Calculated properties

The reaction [C8H18O3P]* + Ru(tmm)(CO)3 → [C8H18O3P]Ru(tmm)(CO)2* + CO (Ru(tmm)(CO)3 = tricarbonyl(trimethylenemethane)ruthenium) at a full inhibitor layer of octylphosphonic acid (bound by OctPO3H2 → PC8H18O3* + ½ H2; 5.4 per nm²), less one molecule per cell, on bare copper(111) (surface cell area 1.48 nm², p = 10 Pa) was studied in transition-state theory on rev-vdW-DF2//r²SCAN+rVV10 (remark: not checked against measurements; from a constrained structure, not a true saddle; its electronic state is in doubt; the reference layer relaxed to a lower form; with estimated vibrations), where its Arrhenius activation energy of the reaction from the adsorbed state at 250 °C equals 4.24 eV, its log10 of the forward rate constant from the adsorbed state (s⁻¹) at 250 °C equals -28.3 and its log10 of the reaction probability at 250 °C equals -43.7. Within transition-state theory on ωB97M-V//r²SCAN+rVV10, the reaction O-H* + Hf(NMe2)4 → O-Hf(NMe2)3* + HNMe2 (Hf(NMe2)4 = tetrakis(dimethylamido)hafnium) at a full inhibitor layer of (dimethylamino)trimethylsilane (bound by SiMe3(NMe2) + H* → SiC3H9* + C2H7N; 3.3 per nm²), less one molecule per cell, on Si0.5Ge0.5(100) with OH on each dimer's Si and H on its Ge, on alternate sides of the row (surface cell area 1.22 nm², p = 10 Pa) (remark: not checked against measurements; from a constrained structure, not a true saddle; one random arrangement of the alloy; with estimated vibrations) is found to have an Arrhenius activation energy of the reaction from the adsorbed state at 250 °C of 0.27 eV, a log10 of the forward rate constant from the adsorbed state (s⁻¹) at 250 °C of 6.2, a log10(k_rev/s⁻¹) at 250 °C of 3.5 and a log10 of the reaction probability at 250 °C of -4.7. The reaction N-H* + Ru(EtCp)2 → N-Ru(EtCp)* + EtCpH (Ru(EtCp)2 = bis(ethylcyclopentadienyl)ruthenium) on amorphous Si3N4 with 4.3 × 10¹⁴ F/cm² and 4.3 × 10¹⁴ NH/cm² (surface cell area 1.16 nm², p = 10 Pa) was studied in transition-state theory on rev-vdW-DF2//r²SCAN+rVV10 (remark: this method missed its lab check on sticking probabilities; crowded by its periodic images; its edge-sharing tetrahedra may be unusually reactive; one patch of a glass that a learned potential made; the slab has a lower form), where its Arrhenius activation energy of the reaction from the adsorbed state at 250 °C equals 2.33 eV, its log10 of the forward rate constant from the adsorbed state (s⁻¹) at 250 °C equals -9.6 and its log10 of the site-normalized forward reaction rate in s⁻¹ at 250 °C, treating the reaction as irreversible equals -16.4. Within transition-state theory on rev-vdW-DF2//r²SCAN+rVV10, the reaction C4H4N* + H2O → pyrrole + OH* at a full inhibitor layer of pyrrole (bound by pyrrole → C4H4N* + ½ H2; 4.7 per nm²) on bare tungsten(110) (surface cell area 1.48 nm², p = 10 Pa) (remark: r2SCAN+rVV10 missed its lab check on layers' densities and losses) is found to have an Arrhenius activation energy of the reaction from the adsorbed state at 250 °C of 0.60 eV, a log10 of the forward rate constant from the adsorbed state (s⁻¹) at 250 °C of 5.1, a log10(k_rev/s⁻¹) at 250 °C of 1.1, an Ea for desorption of the gaseous product (Arrhenius, 250 °C) of 1.25 eV, a common logarithm of k_des in s⁻¹ for the volatile product at 250 °C of 7.3 and a log10 of the reaction probability at 250 °C of -6.9.